Calculated properties

With r²SCAN+rVV10, we obtain for Sr2MnOsO6 [I4/m] a net moment of 0.00 μB/atom.
Calculations on Li2CuGaP2 [I-42d] with r2SCAN yield a net moment of 0.00 μB/atom.